Crystal & Space group & Case & Theory & Surface energy [J m-2] \\
\hline
CeZrIn$_6$ (112) surface & P4/mmm & - & DFT-PBEsol & 0.85 \\
BaTa2O6 & Pmc21 & (010) surface & DFT-r2SCAN & 0.88 \\
MgZn2S3 & Cmc21 & (110) surface & DFT-r2SCAN & 0.53 \\
antiperovskite Sc$_3$SnC (110) surface & - & - & DFT-r2SCAN & 1.77 \\
Re$_2$N (0001) surface & P6$_3$/mmc & - & DFT (LDA) & 1.62 \\
YbMo$_6$S$_8$ (11$\bar{2}$0) surface & R$\bar{3}$ & - & DFT-r2SCAN & 0.54 \\
Ca$_3$Zr$_2$O$_7$ (311) surface & Cmcm & - & r2SCAN+rVV10 & 1.44 \\
Sm$_2$Te$_3$ (011) surface & Immm & - & r2SCAN+rVV10 & 0.42 \\